Simulation summary

Ba-Ca-Zn-Bi compound BaCaZnBi₂ in Cmc2₁, orthorhombic
functional: r2SCAN
average volume per atom: 33 Å^3/atom

La-Y-In compound La₄YIn₅ in P4/mmm, tetragonal, (101)-oriented surface, 11.2 Å thick film
functional: PBEsol
N(E) within ~0.2 eV of E_F: 1.064 states/eV per atom

Ca₂PtP (calcium platinum phosphide) in Amm2, orthorhombic, (010)-oriented surface, 8.6 Å thick film
functional: PBEsol
N(E) within ~0.2 eV of E_F: 0.532 states/eV per atom

Sb₄As₂TeS₃ in Cm, monoclinic
functional: r2SCAN+D3(BJ)
E_mix (ref. Sb₂AsS₂ and Sb₂AsTe₂, both C2/m): 3.868 meV atom⁻¹

W₉Tl₂Si₁₆ (tungsten thallium silicide) in P1, triclinic, small pair separation
functional: r2SCAN
remark: doubtful
pairwise interaction energy ΔE_int (positive = repulsive): -0.433 eV

BaMo₆Te₆ (barium molybdenum telluride) in P6̄, hexagonal, antimony-on-molybdenum substitution (site 1 of 2), 1 in every 12 substituted
functional: LDA
remark: doubtful: the moment doesn't fit the electron count, so bands are partly filled on this k-mesh
net spin magnetization integrated over the cell: 0.517 μB
largest on-site spin moment: 0.066 μB

Hf-Zr-Co compound Hf₅ZrCo₄ in P4/mmm, tetragonal
functional: PBEsol
enthalpy of formation: -0.3 eV atom⁻¹

La-Sc-Zn compound LaScZn₂ in P4/mmm, tetragonal, (110)-oriented surface, 4.9 Å thick film
functional: HSE12s
remark: doubtful: it includes the strain energy of another functional's geometry
E_surf: 1.1 J m-2

K₂PbW₂O₈ (potassium lead tungsten oxide) in R3̄m, rhombohedral
functional: G0W0+BSE
lowest direct exciton binding energy: 1.066 eV
lowest optically allowed excitonic transition energy: 4.678 eV
589 nm refractive index with excitonic contributions included: 1.963

Hf₂Te₃Se₅ in Pm, monoclinic
functional: r2SCAN-L
average volume per atom: 28 Å^3/atom

Sr-Ca-Cu compound SrCa₂Cu₉ in C2/m, monoclinic, (100)-oriented surface, 4.2 Å thick film
functional: PBEsol
remark: doubtful: the k-mesh, or the interpolation on it, may be too coarse
N(E) within ~0.2 eV of E_F: 0.343 states/eV per atom

Mg-La-Au-Sn compound Mg₂La₃Au₃Sn in Amm2, orthorhombic, (010)-oriented surface, 13.1 Å thick film
functional: r2SCAN+SOC
remark: doubtful: it includes the strain energy of another functional's geometry
E_surf: 1.2 J m-2

Ag-Cu compound Ag₄Cu₃ in I4/mmm, tetragonal, (101)-oriented surface, 8.4 Å thick film
functional: EAM (force field)
E_surf: 1.3 J m-2

Heusler GaNi₂Zr (110) surface in Fm3̄m, cubic, 10.7 Å thick film
functional: BEEF-vdW
N(E) within ~0.2 eV of E_F: 0.674 states/eV per atom

Zr-Sn compound Zr₃Sn in Pm3̄m, cubic, (111)-oriented surface, 10.2 Å thick film
functional: r2SCAN+SOC
work function: 4.2 eV

MgPdGa in I4mm, neutral Mg vacancy, 27-atom cell
functional: r2SCAN
average outward movement of the atoms coordinating the defect site: -0.183 Å
maximum displacement of a host atom from its unrelaxed position: 2.313 Å